Computed values

At the r2SCAN+rVV10//rev-vdW-DF2 level, CH$_3$NC(CH$_3$)N adsorbed on the (010) surface of NiSi with mixed Ni/Si termination (lattice parameters b < a < c) (remark: the same calculation in rev-vdW-DF2 missed its lab check) shows a formation energy (against CH4(g), NH3(g) and H2(g)) of 2.22 eV. At the hybrid DFT (HSE06) level, interstitial O near the interfaces of the ZrO$_2$/SiO$_2$/Si(001) structure (2.4 Å into the amorphous SiO2 from interface 3, the second interface of SiO2 with ZrO2, bonded to 2 Si at charge 0, bonded to 2 Si at charge -2, Fermi level at the VBM of Si, against O2 molecules) (remark: one site in one model; not converged with the cell's size; not checked against measurements) shows a formation energy (charge -2) of -0.59 eV. According to RPBE//rev-vdW-DF2, NH$_2$NH adsorbed on Rh(211) precovered with hexafluoroacetylacetonate at 1.7 per nm² (1.78 nm² cell, hfac: hexafluoroacetylacetonate) (remark: the same calculation in rev-vdW-DF2 missed its lab check on clean surfaces; the layer rearranges into a higher form than its reference, and a lower one may exist; the layer has a lower arrangement that the search missed; the search may have missed a lower arrangement of the layer) has a formation energy (against NH3(g) and H2(g)) of 1.62 eV. At the RPBE//rev-vdW-DF2 level, the Rh(PF$_3$)/RhAl(110) adsorption system (Al/Rh-terminated, 4.0 Al(CH$_3$)/nm² preadsorbed) (surface cell area 1.01 nm²) (remark: the same calculation in rev-vdW-DF2 missed its lab check on clean surfaces) shows a formation energy (against Rh(s), HF(g), PH3(g) and H2(g)) of -2.44 eV and a change in adsorption energy from the clean surface (positive if weaker) of -0.92 eV.